DFT results

formula & space group & system & theory & result \\
\hline
Rb2Co3Ga13 & Amm2, No. 38 & (010) slab & r2SCAN+rVV10 & surface energy 0.98 J/m2 \\
K9Hg5TlTe5 & I-4, No. 82 & neutral Te vacancy defect & r2SCAN+rVV10 & change of the net moment by a vacancy 0.00 μB \\
MoPt2-type WPt2 & - & (010) slab & DFT-PBEsol & surface energy 2.72 J/m2 \\
ZnIn16Al14SiP32 & P1, No. 1 & (01-1) slab & r2SCAN+rVV10 & surface energy 0.99 J/m2 \\